* a-InGaZnO (In:Ga:Zn = 1:3:6), O atom (bonded to 1 In, 1 Ga and 2 Zn; 3.54 Å from the defect) at an O vacancy holding one H (charge -1; as H on metal; the missing O was bonded to 1 In, 1 Ga and 2 Zn; nearest metals Zn at 1.5 Å, Ga at 1.7 Å, Zn at 2.0 Å, In at 2.6 Å and Ga at 3.5 Å): HSE06 on r²SCAN geometries (remark: such values missed their lab check; a learned potential made the glass; metals trap two of the electrons, and in HSE06 such forms are almost never as stable as charge +1) ¹⁷O quadrupole coupling C_Q (eQV_zz/h) 3.11 MHz
* amorphous In-Zn-O with In:Zn = 2:1, O atom (bonded to 3 In at 2.11 to 2.13 Å), defect-free, quenched sample 8: r²SCAN with semicore states (remark: such values missed their lab check; a learned potential made the glass) ¹⁷O quadrupole coupling C_Q (eQV_zz/h) 3.09 MHz
* amorphous Ga-Zn-O with Ga:Zn = 1:2, O atom (bonded to 2 Ga and 1 Zn; 1.81 Å from the defect) at an O vacancy (charge +2; the missing O was bonded to 1 Ga and 2 Zn; nearest metals Ga at 1.9 Å, Zn at 2.6 Å, Zn at 3.0 Å, Ga at 3.0 Å and Zn at 3.6 Å): HSE06 on r²SCAN geometries (remark: such values missed their lab check; a learned potential made the glass; the sign means little, as η is near 1) ¹⁷O quadrupole coupling C_Q (eQV_zz/h) 5.07 MHz
* non-crystalline Ga2O3, O atom (bonded to 3 Ga at 1.82 to 2.13 Å), defect-free, quenched sample 8: LAK on r²SCAN geometries (remark: such values missed their lab check; a learned potential made the glass) ¹⁷O quadrupole coupling C_Q (eQV_zz/h) 5.87 MHz
* amorphous In-Ga oxide (In:Ga = 2:1), O atom (bonded to 3 In and 1 Ga; 3.41 Å from the defect) at an O vacancy (charge +2; the missing O was bonded to 4 In; nearest metals In at 2.3 Å, In at 2.3 Å, In at 2.5 Å, In at 2.7 Å and Ga at 3.8 Å): LAK on r²SCAN geometries (remark: such values missed their lab check; a learned potential made the glass) ¹⁷O quadrupole coupling C_Q (eQV_zz/h) -1.42 MHz
* amorphous Ga-Zn-O with Ga:Zn = 5:1, O atom (bonded to 2 Ga and 1 Zn; 3.12 Å from the defect) at interstitial H (charge -1; as a hydroxyl; nearest metals Ga at 2.5 Å, Zn at 2.5 Å, Ga at 2.6 Å, Ga at 2.7 Å and Ga at 2.9 Å): DFT (r2SCAN) (remark: such values missed their lab check; a learned potential made the glass; metals trap two of the electrons) ¹⁷O quadrupole coupling C_Q (eQV_zz/h) 6.11 MHz, quadrupolar asymmetry parameter η_Q 0.10
* amorphous In-Ga-O with In:Ga = 1:2, O atom (of a hydroxyl; neighbours In at 2.14 Å (which has 5 O), In at 2.30 Å (5 O), Ga at 2.34 Å (6 O); H at 0.998 Å; 1.0 Å from the defect) at interstitial H (charge -1; as a hydroxyl; nearest metals In at 2.5 Å, In at 2.5 Å, In at 2.5 Å, Ga at 2.9 Å and Ga at 3.1 Å): DFT (r2SCAN) (remark: such values missed their lab check; a learned potential made the glass; metals trap two of the electrons, and in HSE06 such forms are almost never as stable as charge +1; includes a lasting rearrangement of the glass; the sign means little, as η is near 1) ¹⁷O quadrupole coupling C_Q (eQV_zz/h) 4.18 MHz, quadrupolar asymmetry parameter η_Q 0.77
* amorphous In-Ga-O with In:Ga = 1:5, O atom (bonded to 3 Ga; 3.43 Å from the defect) at an O vacancy with one H 4.1 Å away (charge +1; as H on metal; the missing O was bonded to 3 Ga; the metals nearest to the vacant site are Ga at 2.2 Å, Ga at 2.6 Å, Ga at 2.9 Å, Ga at 3.1 Å and Ga at 3.1 Å): LAK on r²SCAN geometries (remark: such values missed their lab check; a learned potential made the glass) ¹⁷O quadrupole coupling C_Q (eQV_zz/h) 5.25 MHz
* amorphous In-Zn oxide (In:Zn = 1:2), O atom (bonded to 1 In and 3 Zn; 2.71 Å from the defect) at interstitial H (charge +1; as a hydroxyl; nearest metals Zn at 2.5 Å, In at 2.6 Å, Zn at 2.6 Å, Zn at 2.6 Å and In at 3.0 Å): DFT (r2SCAN) (remark: such values missed their lab check; a learned potential made the glass; includes a lasting rearrangement of the glass) ¹⁷O quadrupole coupling C_Q (eQV_zz/h) 3.19 MHz, quadrupolar asymmetry parameter η_Q 0.69
* amorphous In-Zn oxide (In:Zn = 1:5), O atom (bonded to 4 Zn; 2.79 Å from the defect) at an O vacancy holding two H (charge 0; as two H on metals; the missing O was bonded to 2 In and 2 Zn; nearest metals Zn at 1.9 Å, In at 2.2 Å, In at 2.5 Å, Zn at 2.7 Å and Zn at 3.6 Å): DFT (r2SCAN) (remark: such values missed their lab check; a learned potential made the glass) ¹⁷O quadrupole coupling C_Q (eQV_zz/h) 3.66 MHz, quadrupolar asymmetry parameter η_Q 0.81
* amorphous In-Ga-O with In:Ga = 1:1, O atom (bonded to 1 In and 2 Ga; 3.19 Å from the defect) at an O vacancy (charge 0; the missing O was bonded to 3 In and 1 Ga; nearest metals In at 1.7 Å, In at 2.0 Å, In at 2.4 Å, Ga at 2.4 Å and Ga at 3.4 Å): DFT (r2SCAN) (remark: such values missed their lab check; a learned potential made the glass) ¹⁷O quadrupole coupling C_Q (eQV_zz/h) 5.22 MHz, quadrupolar asymmetry parameter η_Q 0.43
* amorphous In-Ga-O with In:Ga = 3:1, O atom (bonded to 2 In and 1 Ga at 1.90 to 2.19 Å), defect-free, quenched sample 6: r²SCAN with semicore states (remark: such values missed their lab check; a learned potential made the glass) ¹⁷O quadrupole coupling C_Q (eQV_zz/h) 4.89 MHz